First-principles data

Within DFT (r2SCAN), Fe2RhCu (space group P4/mmm) is found to have a real dielectric function ε1(633 nm) of -10 and an absorptive part ε2 of the complex permittivity for 633 nm light of 26. Within DFT (r2SCAN), LaMgPt2Si2 (space group P-3m1) is found to have a real dielectric function ε1(633 nm) of 0.90 and an absorptive part ε2 of the complex permittivity for 633 nm light of 10. AgZn4In (space group F-43m) was studied in DFT (r2SCAN), where its real dielectric function ε1(633 nm) equals -38 and its absorptive part ε2 of the complex permittivity for 633 nm light equals 25. Within DFT (r2SCAN), BaAu10Sn (space group Pmmm) is found to have a real dielectric function ε1(633 nm) of -7.9 and an absorptive part ε2 of the complex permittivity for 633 nm light of 14.